Compound; Case; Functional; Remark; Result
grain-boundary B in bcc Mo, S3 (111)[1-10] symmetric tilt boundary; solute coverage of one atom per 0.69 nm²; r2SCAN meta-GGA; not checked against measurements; free-surface segregation energy, ΔE_seg^FS, relative to interstitial solute in bulk Mo, for the lowest-energy site on either fracture surface (negative = segregation favored) -1.93 eV
N at the Mo(001)/TiN(001) coincidence interface; areal solute density 1/0.79 nm⁻², commensurate 8:9 surface cells, θ = 45°, ε(TiN) = -0.7%, -0.7%; r2SCAN meta-GGA; "not checked against measurements; an idealized interface, with no sites tried inside the TiN"; ΔEFS of an interstitial solute, bulk Mo site to Mo fracture surface (negative if bound) -2.96 eV
H at the coincidence interface of Mo(110) with N-terminated WC-type TaN(0001); one solute atom per 1.05 nm², matched at 15:14 surface cells, rotated by 0.4°, TaN strained by 1.4% and -0.7%; r2SCAN meta-GGA; "not checked against measurements; an idealized interface, with no sites tried inside the TaN; the fracture surfaces are metastable"; surface segregation energy of an interstitial solute from bulk Mo onto the TaN fracture surface (< 0 when bound) -1.88 eV